| Crystal | System | Method | Remark | Electron affinity [eV] |
|---|---|---|---|---|
| SnS2 | nanosheet, parallel-stacked bilayer with S directly above non-interfacial S | r2SCAN+D3(BJ) | - | 5.15 |
| InGaS2 | nanosheet, bilayer, one layer rotated by 180°, S directly above In | BLYP+D3 | doubtful | 4.45 |
| Bi2SeTe2 | sheet | LDA | doubtful | 5.01 |
| InGaTe2 | nanosheet, 180°-twisted bilayer, Te-on-Te stacking | PBE+D3(BJ) | doubtful | 4.12 |
| CdBr2 | nanosheet, parallel bilayer, Br-on-Br stacking | HSE06 | - | 3.72 |
| MoTe2 | nanosheet, parallel bilayer, Te-on-Te stacking | PBEsol | - | 3.78 |
| WS2 | nanosheet, parallel-stacked bilayer, S on top of W | PBE+D3(BJ) | doubtful | 3.88 |
| CoO2 | sheet, two layers, parallel, O over Co | LDA+U | - | 7.68 |